Computed values

1. H2CdO2 (Cm, #8), Cu substitutional on Cd (Cu_Cd), 1 in 6: PBEsol total magnetic moment per cell 1 Bohr magnetons, highest spin moment of any atom 0.601 Bohr magnetons
2. magnesium cadmium zinc oxide (MgCdZn4O6) (P1, #1), neutral Zn monovacancy (V_Zn) (site 2 of 4), 24-atom cell: PBE total magnetic moment per cell 1.999 Bohr magnetons, highest spin moment of any atom 0.332 Bohr magnetons
3. Al6As5Sb (P3m1, #156), Ge substitutional on As (Ge_As) (site 2 of 5), 20% Ge: r²SCAN (remark: doubtful) total magnetic moment per cell 0.159 Bohr magnetons, highest spin moment of any atom 0.052 Bohr magnetons
4. ordered In0.5Al0.5N (P3m1, #156), neutral native N interstitial (N_i), 36-atom cell: PBE+D3 total magnetic moment per cell 1 Bohr magnetons, highest spin moment of any atom 0.439 Bohr magnetons
5. scandium indium nitride (Sc5InN6) (P-3m1, #164), neutral Sc monovacancy (V_Sc) (site 1 of 3), 36-atom cell: PBEsol (remark: doubtful: the moment doesn't fit the electron count, so bands are partly filled on this k-mesh) total magnetic moment per cell 0.876 Bohr magnetons, highest spin moment of any atom 0.079 Bohr magnetons
6. lithium bromide (I4/mmm, #139), neutral H interstitial defect (H_i), under +2% of biaxial strain in the (001) plane, 32-atom cell: r2SCAN+D4 total magnetic moment per cell 1 Bohr magnetons, highest spin moment of any atom 0.328 Bohr magnetons
7. magnesium cadmium zinc oxide (Mg2CdZn3O6) (R3, #146), neutral Zn monovacancy (V_Zn), 24-atom cell: PBEsol total magnetic moment per cell 2 Bohr magnetons, highest spin moment of any atom 0.345 Bohr magnetons
8. gallium(II) sulfide (R-3m, #166), C substitutional on Ga (C_Ga), 7.14% C: rev-vdW-DF2 (remark: doubtful: the moment doesn't fit the electron count, so bands are partly filled on this k-mesh) total magnetic moment per cell 0.850 Bohr magnetons, highest spin moment of any atom 0.132 Bohr magnetons